compound & symmetry & functional & formation energy [eV per atom] \\
\hline
AlGa3B4N4As4 & P-6m2 & PBE+D3(BJ) & 0.1 \\
As4 Ca1 Fe4 Sr1 & Cmmm & MACE-MPA-0 (machine-learned potential) & -0.5 \\